Computed values

crystal	symmetry	case	lab value	theory	remark	VBM depth below vacuum [eV]
MgZnO$_2$	P3m1	(11$\bar{2}$0) face, film thickness 9.9 Å	-	hybrid DFT (HSE06)	-	6.92
rutile GeO2	P42/mnm	(100) surface, 11.2 Å film	-	HSE06@PBE	-	9.71
platinum disulfide	P$\bar{3}$m1	freestanding sheet, 1 monolayer	-	DFT-LDA	-	6.55
Bi2Te3	R-3m	sheet, 3 layers	Bi2Te3 (R-3m): ionisation energy 5.3 eV (photoemission threshold)	PBE+D3	-	4.80
MgO	Fm-3m	(110) surface, 19.3 Å film	MgO (Fm-3m): ionisation energy 6.7 eV (MIES)	DFT (r2SCAN)	-	4.83
WTiO$_4$	Imm2	(100) face, film thickness 8.0 Å	-	DFT (r2SCAN)	-	3.45
carbon	-	Li$_{\mathrm{C}}$ defect in a sheet, Li doping level: 3.12%	-	hybrid DFT (HSE06)	doubtful	3.65
WMo$_2$S$_6$	-	neutral W$_{\mathrm{Mo}}$ defect in a sheet, supercell size: 36 atoms	-	DFT (PBEsol)	-	5.88
HgTe	F-43m	(110) surface, 11.5 Å film	HgTe (F-43m): ionisation energy 5.5 eV (photoelectric threshold)	r²SCAN+D3(BJ)	-	5.02
Zn2AsBr	#160	(11-20) face, film thickness 8.1 Å	-	DFT-LDA	-	5.47
In$_3$PAs$_2$	P3m1	(11$\bar{2}$0) face, film thickness 6.4 Å	-	DFT (PBEsol)	-	5.02
GeSiO$_3$	R$\bar{3}$	freestanding sheet, 1 monolayer	-	DFT-LDA	-	6.07